r²SCAN run on MgTi36InSi16N18 (space group P-6m2) finished: bulk modulus B_0 = 187 GPa
r²SCAN run on NiScEr (space group I4_1/amd) finished: bulk modulus B_0 = 81 GPa
r²SCAN run on Zr32O9N27 (space group R-3m) finished: bulk modulus B_0 = 134 GPa
r²SCAN+rVV10 run on NaV2Mo2O12As (space group P-1) finished: bulk modulus B_0 = 31 GPa
r²SCAN run on MnFeNi4Rh2 (space group P4/mmm) finished: bulk modulus B_0 = 202 GPa
r²SCAN run on Zn3Ni2La (space group Pnma) finished: bulk modulus B_0 = 88 GPa
r²SCAN run on IrSi2 (space group Fm-3m) finished: bulk modulus B_0 = 199 GPa
r²SCAN run on Be2CaN2 (space group I4/mcm) finished: bulk modulus B_0 = 120 GPa
r²SCAN run on InNa5O4 (space group Pmmn) finished: bulk modulus B_0 = 56 GPa
r²SCAN run on Ga2BeO4 (space group Fd-3m) finished: bulk modulus B_0 = 210 GPa
r²SCAN run on Sc4RbS6 (space group P2/m) finished: bulk modulus B_0 = 43 GPa
r²SCAN run on CdNb2TaP2S2 (space group P-6m2) finished: bulk modulus B_0 = 95 GPa
r²SCAN run on LiTl3Ag2Mg2Hg2S10 (space group C222) finished: bulk modulus B_0 = 51 GPa
r²SCAN+rVV10 run on Cu2BaO4 (space group Cmmm) finished: bulk modulus B_0 = 73 GPa
r²SCAN run on Pt2Mn9B8 (space group I-4m2) finished: bulk modulus B_0 = 226 GPa
r²SCAN run on Be4TeS3 (space group Pmn2_1) finished: bulk modulus B_0 = 84 GPa
r²SCAN run on KVO3·H2O (space group Pna2_1) finished: bulk modulus B_0 = 32 GPa
r²SCAN run on Zr5N6 (space group C2/m) finished: bulk modulus B_0 = 219 GPa
r²SCAN run on RhBi3Ag20F32 (space group I-42m) finished: bulk modulus B_0 = 83 GPa
r²SCAN run on V2O5 (space group P3_112) finished: bulk modulus B_0 = 57 GPa; vs expt.: V2O5 (Pmmn): bulk modulus = 50 GPa
r²SCAN run on reidite-type HfSiO4 finished: bulk modulus B_0 = 257 GPa
r²SCAN run on BeLu2S4 (space group Pnma) finished: bulk modulus B_0 = 78 GPa
r²SCAN+rVV10 run on Sb2O11S2 (space group R32) finished: bulk modulus B_0 = 48 GPa
r²SCAN run on Pb2ZrTcO6 (space group P21/c) finished: bulk modulus B_0 = 177 GPa
r²SCAN+U run on TiScMnLi3O6 (space group C2) finished: bulk modulus B_0 = 114 GPa
r²SCAN+U run on W3Bi17O34 (space group P1) finished: bulk modulus B_0 = 51 GPa
r²SCAN+rVV10 run on SnCdAg2Se3S (space group Cm) finished: bulk modulus B_0 = 53 GPa
r²SCAN+U run on NiSnO3 (space group R3c) finished: bulk modulus B_0 = 195 GPa
r²SCAN run on Ag9Ru15Zr10Sc10Si (space group I4) finished: bulk modulus B_0 = 144 GPa
r²SCAN run on Nd2NiGeO6 (space group P21/c) finished: bulk modulus B_0 = 177 GPa
r²SCAN run on Na7O4H (space group R3m) finished: bulk modulus B_0 = 42 GPa
r²SCAN run on Ta4TiHf3Si9P3S4 (space group P4mm) finished: bulk modulus B_0 = 151 GPa